Calculated properties

[ωB97X-D3(BJ)] gaseous C6H5NHSiH2NHSiH2NH2: total dipole moment = 1.08 D
[HSE06 on r²SCAN geometries] amorphous In-Ga-Zn oxide (In:Ga:Zn = 1:1:2), Ga atom (bonded to 4 O at 1.82 to 1.91 Å), defect-free, quenched sample 5 (remark: such values missed their lab check; a learned potential made the glass): ⁷¹Ga NMR quadrupolar coupling parameter C_Q = 18.3 MHz
[transition-state theory on rev-vdW-DF2//r²SCAN+rVV10 (no better than guessing on published processes)] bare Ru(0001) versus methylated amorphous SiO2 (a model of SiOCH), with 2.8 Si-CH3 and 1.4 OH per nm², initial uptake of bis(ethylcyclopentadienyl)ruthenium after the inhibitor bis(dimethylamino)dimethylsilane (100 Pa; a layer with a one-molecule gap in each cell wherever it stays, which leaves SiOCH with none), precursor at 10 Pa (remark: this method missed its lab check on sticking probabilities; first steps on ideal surfaces, not a film's selectivity; one patch of a glass that a learned potential made; the limits are for a further step that takes 1 s or no time; the slab may have a lower form; this approach missed its lab check on selectivity; uptake on Ru(0001) may be too high; uptake on SiOCH may be too high): lower bound on log10(r_uptake on Ru(0001) / r_uptake on SiOCH) at 150 °C = 19.1, upper limit of the log10 uptake-rate ratio Ru(0001)/SiOCH at 150 °C = 22.0
[B2GP-PLYP-D3(BJ)//ωB97X-D3(BJ)] gas-phase dissociative electron attachment e⁻ + MgMe(NH2) → MgMe + NH2⁻ (remark: not checked against measurements): thermochemical threshold E_th(0 K) = 2.92 eV
[ωB97M-V/SMD//B3LYP-D4] the aqueous cleavage of the Si-O bond of SiH3-OSiH3 (a cluster model of hydrogen silsesquioxane) by HF, 3 further explicit waters, etchant at 1 mol/L, associative path (remark: this method missed its lab check): effective activation Gibbs energy at 25 °C (maximum rise above the lowest preceding minimum, reactants included) = 52.5 kJ/mol, per-bond log10 TST rate (rate in s⁻¹) for 1 M etchant at T = 25 °C = 3.6, per-bond log_10(k_TST/L mol⁻¹ s⁻¹) at 25 °C in the dilute limit = 3.6
[a collision-limit estimate on PBE0-D3(BJ)] gas-phase reaction Te(NMe2) → Te + NMe2 (remark: not checked against measurements; spin-orbit coupling is treated only roughly): log10 of an upper bound on the high-pressure rate constant in s⁻¹ at 200 °C = -4.0, log10 of an upper bound on the high-pressure rate constant in s⁻¹ at 300 °C = -0.4, log10 of an upper bound on the high-pressure rate constant in s⁻¹ at 400 °C = 2.1
[r²SCAN+rVV10] TiBr₄ on β-Si₃N₄(0001) with surface coverages of 6.0 NH₂/nm² and 6.0 NH/nm², adsorbed as the whole molecule, 0.67 per square nanometre (remark: not checked against measurements): binding energy to the surface (negative if bound) = -0.88 eV
[optB88-vdW//rev-vdW-DF2] reaction CH₃CH₂C(O)CHCHCHCH* + O* → CH₃CHC(O)CHCHCHCH* + OH* on the Rh(111) surface (remark: not checked against measurements): surface reaction energy ΔE, each adsorbate in its own cell = -0.07 eV
[r²SCAN+rVV10] amorphous Ta₂O₅ with 4.7 OH per 100 Å² of surface, reaction O-[C5H13O2Si]* + MoO2Cl2 → O-MoO2Cl* + [C5H13O2Si]Cl at a full inhibitor layer of trimethoxy(propyl)silane (bound by Si(nPr)(OMe)3 + H* → SiC5H13O2* + CH4O; 1.6 per nm²), less one molecule per cell,, lateral cell area: 1.27 nm² (remark: an unconfirmed saddle; one patch of a glass that a learned potential made; the slab has a lower form): Bader charge of the reacting O atom at the transition state = -1.16 e, Bader charge of the reacting Si atom at the transition state = 3.15 e, Bader charge of the reacting Mo atom at the transition state = 2.61 e, Bader charge of the reacting Cl atom at the transition state = -0.78 e
[HSE06] CaGa in Cmcm, r²SCAN meta-GGA geometry, axes labelled b, c, a from longest to shortest (remark: the lattice has imaginary phonons at 295 K in one or more functionals): ballistic-limit conductance per cross-sectional area, current crossing the (001) plane = 0.283 ×10¹⁵ S/m², ballistic-limit conductance per cross-sectional area, current crossing the (100) plane = 0.608 ×10¹⁵ S/m², ballistic-limit conductance per cross-sectional area, current crossing the (010) plane = 0.212 ×10¹⁵ S/m², ballistic-limit conductance per cross-sectional area, current crossing the (110) plane = 0.585 ×10¹⁵ S/m², ballistic-limit conductance per cross-sectional area, current crossing the (101) plane = 0.482 ×10¹⁵ S/m², ballistic-limit conductance per cross-sectional area, current crossing the (011) plane = 0.297 ×10¹⁵ S/m²
[DD-PBE0] O_i in a melt-quenched a-InGaZnO₄ model, dT/dt = -270 K/ps during the quench, at a site where it rests at charge 0 as a peroxide ion, with O bonded to Zn at 2.02 Å, Ga at 2.06 Å, and O bonded to Ga at 1.98 Å, Zn at 2.03 Å, Fermi level at the conduction band minimum, against ½O2 (remark: a learned potential made the glass; not checked against measurements, and a related check on crystals missed; a single hole may be bound too weakly; one site in one model; includes a lasting rearrangement of the glass): E_f (q = -1) = -0.97 eV
[LAK + Landauer transport] Si at the Σ11 (113)[1-10] symmetric tilt grain boundary in fcc Al, substituting for Al, 1.08 solute atoms per nm² (remark: the same calculation in r2SCAN missed its lab check on pure metals' clean boundaries; may not be converged): ΔRA relative to the clean boundary = 0.002 fΩ m², RA product = 0.363 fΩ m², electron reflection coefficient R (mean) = 33.8 %, Landauer conductance per unit area = 0.9327 ×10¹⁵ S/m²